PBEsol+D3(BJ) gives ordered Mg0.25Cd0.25Hg0.5S (space group Pm) an enthalpy of formation of -0.80 eV per atom.
DFT-HSE06 gives BeCu2GeTe4 (space group I-4) an enthalpy of formation of -0.28 eV per atom.